Calculated properties

revPBE gives the (10-10) facet of hcp palladium (P6_3/mmc) (4.7 Å slab) (remark: doubtful: it includes the strain energy of another functional's geometry) a surface energy of 1.10 J m-2. In the lab, Pd (fcc, Fm-3m) shows a mean surface energy of 2.1 J/m².
r2SCAN+SOC predicts that the (100) facet of Pt4GeSi (C2/m) (10.0 Å slab) (remark: doubtful: it includes the strain energy of another functional's geometry) has a surface energy of 1.28 J m-2.
PET-OMAD-S (machine-learned potential) gives the (100) facet of C49 titanium disilicide (Cmcm) (3.5 Å slab) a surface energy of 2.17 J m-2.
DFT-r2SCAN predicts that the (11-20) surface of Al3NPAs (P3m1) (5.5 Å film) has a surface energy of 0.66 J m-2.